Crystal  Symmetry  Case  Method  Remark  Result
Zn2AlBiO6  R3  -1% biaxial strain in the (11-20) plane  r2SCAN  doubtful: the result may have an error that comes from the set-up or the analysis  first-shell Zn bond distance (max.) 2.270 angstrom
Na₂MgZrS₄  P2/m, no. 10  -  PBEsol  -  hole effective mass mh* harmonically averaged over directions 0.574 m_e; Hill-averaged shear modulus GH 32.86 GPa; E_VRH 81.70 GPa; Poisson's ratio from the Hill-averaged bulk and shear moduli 0.243; longitudinal acoustic velocity (polycrystalline average) 5.642 km s⁻¹